Calculated properties

The recoil ejection of H from the surface of dimerized Si(100) (2×1) with a single H chemisorbed on every dimer atom (kick 50° from the outward normal at a random open azimuth to the outermost H, which has 1 H-Si bond to the surface, 1.18 nm² cell at 0 K) was studied in r2SCAN+rVV10 on r2SCAN geometries (remark: the same calculation in r2SCAN missed its lab check on differences between elements' cohesive energies), where its frozen-geometry removal energy E_rem of neutral H equals 3.52 eV.
The recoil ejection of O from the surface of initially clean Cu(111) surface with O at a coverage of 9.1 × 10¹⁴ cm⁻² (O recoil perpendicular to and away from the surface, site 1.45 Å below the outermost atom, 4 O–Cu surface bonds, cell area 0.66 nm², 0 K) was studied in r²SCAN (remark: this method missed its lab check on differences between elements' cohesive energies), where its frozen-geometry removal energy E_rem of neutral O equals 5.97 eV.
The recoil ejection of SiCl from the surface of slab of Si0.5Ge0.5(100)-(2×1) with one Cl at each end of every surface dimer (kick 25° from the outward normal at a random open azimuth to the group SiCl as a whole, which has 3 Si-Ge bonds to the surface and whose Si lies 2.03 Å below the highest atom, 1.22 nm² cell at 0 K) was studied in HSE06 on r2SCAN geometries (remark: not checked against measurements), where its E_removal (neutral SiCl to infinite separation, unrelaxed) equals 5.65 eV.
Within r2SCAN+rVV10 on r2SCAN geometries, the recoil ejection of Mo from the surface of initially bare Mo(100), then modified (added S: 10.1 per nm²) (kick along the outward normal to the Mo atom, which has 9 Mo-Mo and 4 Mo-S bonds to the surface and lies 1.56 Å below the highest atom, 0.79 nm² cell at 0 K) (remark: the same calculation in r2SCAN missed its lab check on differences between elements' cohesive energies) is found to have a frozen-geometry removal energy E_rem of neutral Mo of 7.72 eV.
The recoil ejection of O from the surface of rearranged form of fluorinated β-Ga2O3(010), with terminal F and bridging F (O atom held by 3 O-Ga bonds to the surface, 1.75 Å below the outermost atom, recoil direction 50° from the outward normal with random open azimuth, 1.37 nm² cell, 0 K) was studied in PBEsol on r2SCAN geometries (remark: not checked against measurements), where its frozen-geometry removal energy E_rem of neutral O equals 8.09 eV.
Within RPBE on r2SCAN geometries, the recoil ejection of HfF from the surface of (-111) surface of monoclinic HfO2, hydroxylated with 2.3 terminal and 2.3 bridging OH groups per nm², after exchange of OH for F at 3.1 per nm² (kick along the outward normal to the entire HfF group with the ligands it shares with neighbours, 6 Hf–O and 1 F–Hf surface bonds, Hf 2.01 Å beneath the top atom, cell area 1.31 nm², 0 K) (remark: not checked against measurements) is found to have an E_removal (neutral HfF to infinite separation, unrelaxed) of 20.75 eV.
Within r²SCAN, the recoil ejection of H from the surface of mixed NH2/NH3-terminated AlN(0001), 3:1 NH2:NH3 over the top Al atoms (momentum imparted along the outward normal to the topmost atom, H, held to the surface by 1 H-N bond, 1.00 nm² surface cell at 0 K) (remark: not checked against measurements) is found to have a frozen-geometry removal energy E_rem of neutral H of 4.96 eV.
The recoil ejection of SO2 from the surface of monolayer of MoS2, then modified (S replaced by 2 O: 5.7 per nm²) (recoil group: whole SO2, direction: outward normal, S-O bonds to surface: 2, depth of group's S below highest atom: 0.71 Å, cell: 1.40 nm², temperature: 0 K) was studied in RPBE on r2SCAN geometries (remark: not checked against measurements), where its E_removal (neutral SO2 to infinite separation, unrelaxed) equals 2.72 eV.
The recoil ejection of ZnBr from the surface of a-InGaZnO4 with OH (reconstructed), OH → Br at 6.9 nm⁻² (kick along the outward normal to the group ZnBr as a whole with ligands that it shared with its neighbours, which has 2 Zn-O, 1 Zn-Br, 1 Br-In and 1 Br-Zn bonds to the surface and whose Zn lies 1.66 Å below the highest atom, 1.16 nm² cell at 0 K) was studied in PBEsol on r2SCAN geometries (remark: not checked against measurements; a learned potential made the glass), where its E_removal (neutral ZnBr to infinite separation, unrelaxed) equals 6.11 eV.
The recoil ejection of InF from the surface of fluorinated bixbyite In2O3(111), with 10.1 F per nm² (InF (bridging ligands included) kicked normal to and out of the surface, 2 In-O, 3 In-F and 1 F-In bonds to the surface, In lying 1.32 Å below the top atom, 1.78 nm² lateral cell, 0 K) was studied in RPBE on r2SCAN geometries (remark: not checked against measurements), where its E_removal (neutral InF to infinite separation, unrelaxed) equals 7.24 eV.
The recoil ejection of Br from the surface of Br/Ge(100) at a coverage of 1.6 nm⁻² (substrate initially bare with p(2×2) buckled dimers) (momentum imparted along the outward normal to the topmost atom, Br, held to the surface by 1 Br-Ge bond, 1.28 nm² surface cell at 0 K) was studied in HSE06 on r2SCAN geometries (remark: the same calculation in r2SCAN missed its lab check on differences between elements' cohesive energies), where its frozen-geometry removal energy E_rem of neutral Br equals 3.23 eV.
The recoil ejection of WO from the surface of W(110), with half a layer of O in threefold hollows (2×1) (kick along the outward normal to the group WO as a whole with ligands that it shared with its neighbours, which has 10 W-W and 2 O-W bonds to the surface and whose W lies 1.20 Å below the highest atom, 1.13 nm² cell at 0 K) was studied in RPBE on r2SCAN geometries (remark: the same calculation in r2SCAN missed its lab check on differences between elements' cohesive energies), where its E_removal (neutral WO to infinite separation, unrelaxed) equals 10.49 eV.
Within PBEsol on r2SCAN geometries, the recoil ejection of H from the surface of rearranged form of amorphous SiO2 with OH, then modified (added HCl: 0.7 per nm²) (kick along the outward normal to the H atom and not to its ligands, which has 1 H-Cl bond to the surface or its ligands and lies 0.71 Å below the highest atom, 1.45 nm² cell at 0 K) (remark: not checked against measurements; a learned potential made the glass) is found to have a frozen-geometry removal energy E_rem of neutral H of 5.02 eV.
The recoil ejection of Se from the surface of WSe2 monolayer (Se on top of the slab, bound to the surface by 3 Se-W bonds, kicked 50° off the outward normal along a random unobstructed azimuth, 1.51 nm² lateral cell, 0 K) was studied in r2SCAN+rVV10 on r2SCAN geometries (remark: not checked against measurements), where its frozen-geometry removal energy E_rem of neutral Se equals 6.07 eV.
Within RPBE on r2SCAN geometries, the recoil ejection of Si from the surface of bare NiSi(010), in the setting Pnma, whose b is the shortest axis (kick along the outward normal to the Si atom, which has 4 Si-Ni and 1 Si-Si bonds to the surface and lies 0.01 Å below the highest atom, 1.13 nm² cell at 0 K) (remark: not checked against measurements) is found to have a frozen-geometry removal energy E_rem of neutral Si of 5.37 eV.
Within r²SCAN, the recoil ejection of O from the surface of initially clean Ru(0001) surface with O at a coverage of 1.3 × 10¹⁴ cm⁻² (O knocked outward at 0° to the surface normal, no atom higher, 3 O-Ru bonds to the substrate, 0.76 nm² supercell at 0 K) (remark: this method missed its lab check on differences between elements' cohesive energies) is found to have a frozen-geometry removal energy E_rem of neutral O of 6.18 eV.